Task: estimate the DD-PBE0 on HSE06 geometries result for a substitutional Hg impurity at the Si site (HgSi) in α-quartz silicon(IV) oxide (spin-1/2 center with charge -1 and roughly C2 symmetry).
Answer: total mercury spin population 0.24 electrons, total oxygen spin population 0.76 electrons and total silicon spin population 0.00 electrons

Task: estimate the r2SCAN ΔSCF on r2SCAN+rVV10 geometries result for an N atom (in C11H24HfN3; bonded to 2 C and Hf, and to Hf of the surface) of reacted HfCp(NMe2)3 (turned into C11H24HfN3 (with H from the slab, on Hf and O)) on surface-hydroxylated m-HfO2(001) (7.6 OH_br/nm²) (surface coverage 0.95 nm⁻²) (remark: its lab check passed, but had no case like this; other products may be lower).
Answer: N 1s BE (vs. E_vac of the adsorbate-free surface, one-point calibration to experiment) 403.35 eV

Q: What does r2SCAN+rVV10 give for the etch step (*N)2(*NH)SiH + HF(g) + NH3(g) → (*N)2SiHF···*NH2 + NH3(g) (HF adding across the Si-N back bond (to *NH), with NH3 as the proton's relay) on β-Si3N4(0001) at 6.0 Si-H/nm² plus 6.0 NH/nm² (lateral cell size: 1.50 nm²)?
A: The highest occupied level of the slab relative to the vacuum level before reaction is -5.15 eV, the lowest unoccupied level of the slab relative to the vacuum level before reaction is -0.63 eV and the out-of-plane dipole change per cell at the transition state (relative to the surface before reaction, positive outwards) is 0.00 e Å.

Q: What does harmonic transition-state theory on optB88-vdW//rev-vdW-DF2 give for the reaction HCOOH* → HCO* + OH* on Ru(0001) precovered with 2.5 acac per nm² (1.59 nm² cell, acac: acetylacetonate) (remark: the same calculation in rev-vdW-DF2 missed its lab check on clean surfaces' barriers; an adsorbed state may be short-lived)?
A: The log10 kb (s⁻¹ per site, unit coverages) at 300 °C is 3.8.

Task: estimate the HSE06 result for Ge on Al's site next to Zn on Al's site in wurtzite AlN (P63mc) (charge +1, spin 1/2, about C1 symmetry, nucleus: Al with 4 N at 1.87 to 1.90 Å, 1.9 Å from the atom with the most spin, the higher in isotropic coupling's size of 2 such) (remark: the isotropic part lacks core polarization).
Answer: principal ²⁷Al hyperfine coupling of smallest magnitude -22.2 MHz, intermediate-magnitude principal value of the ²⁷Al hyperfine tensor -24.8 MHz and principal ²⁷Al hyperfine coupling of largest magnitude -25.5 MHz

Task: estimate the HSE06 ΔSCF on r2SCAN+rVV10 geometries result for a Cl atom (bonded to B) of intact adsorbed BCl3 on bare (-111) surface of monoclinic ZrO2 (surface coverage 0.75 nm⁻²) (remark: not checked against measurements).
Answer: Cl 2p3/2 binding energy shift relative to Cl bonded to B in gas-phase BCl3 -2.81 eV

Q: What does RPBE//r2SCAN+rVV10 give for the reaction H2O → OH* + H* (dissociative adsorption) on bare Si(100), with buckled dimers (p(2×2)) (1.18 nm² cell) (remark: not checked against measurements)?
A: The E_ads before reaction (negative = bound) is -0.45 eV and the reaction energy from the separated reactants to the product, at the best site found is -2.10 eV.

Task: estimate the r²SCAN result for a substitutional C impurity at the P site adjacent to a substitutional C impurity at the P site (CP–CP) in zinc-blende indium monophosphide (F-43m) (charge +2, Cs symmetry, atom: the other of the defect's two C, with 1 C and 1 In as neighbours).
Answer: C–C–In bond angle 155 deg